DFT results

At the MACE-MPA-0 (machine-learned potential) level, Cu3BiS4 in P-43m shows a shear modulus (VRH average) of 11.99 GPa, a VRH-averaged elastic modulus E of 33.67 GPa, a single-crystal elastic constant C11 of 69.62 GPa, a single-crystal elastic constant C12 of 53.11 GPa, a single-crystal elastic constant C44 of 15.39 GPa and a Poisson's ratio (Hill) of 0.404.
At the GGA-PBEsol level, Sc2Cu2Ga in P4/mbm shows a formation energy from the elements of -0.39 eV atom⁻¹.
At the HSE06 hybrid DFT level, hexagonal Co₇Ag in P-6m2 (remark: doubtful: the cell isn't fully relaxed) shows a D(E) averaged from about 0.2 eV below to about 0.2 eV above E_F of 0.226 states/eV per atom, a spin polarization near E_F of 3.31 % and a maximum spin magnetic moment on a single atom of 2.286 μB.
According to TASK, monoclinic SrHOI in C2/m (remark: doubtful) has a direction-averaged hole mass m_h (harmonic mean) of 1.440 m0.